{"formula": "Ti-doped polar orthorhombic HfO₂ (Pca2₁) with Ti on 25% of cation sites", "case": "stress-free, Hf₂₄Ti₈O₆₄ SQS supercell, one configuration", "xc": "r2SCAN+rVV10", "εr^S (static, mean)": 29.9, "static dielectric tensor component ε11 at fixed strain, with 1 along the long axis a": 24.8, "static dielectric tensor component ε22 at constant strain": 34.1, "κ along the polar axis c (static, fixed strain)": 30.9}
{"formula": "an isolated pair of neutral Ag and Hg atoms", "case": "lowest electronic state found, relative to the separate atoms", "xc": "scalar-relativistic MP2", "remark": "not checked against measurements; less sure, as one determinant describes the pair poorly", "pair potential V(r) at r = 1 Å [eV]": 312.7}